With AM05, we obtain for Cu3Au-type Pt3Cr (remark: without LO-TO splitting) a top optical phonon of 209 cm⁻¹. Calculations on tetragonal GaAl2N3 (gallium aluminum nitride) (I-4m2) (under 3 GPa pressure) with DFT-PBEsol (remark: without LO-TO splitting) yield a top optical phonon of 778 cm⁻¹.